formula; symmetry; system; method; solution energy of As on the C site [eV]; enthalpy of solution of As substituting for C at the solubility limit [eV]; volume change per As atom substituting for C [Å³]
Ti3VC4; Cmmm, no. 65; single arsenic impurity atom; DFT-r2SCAN; 2.46; 2.65; 13.5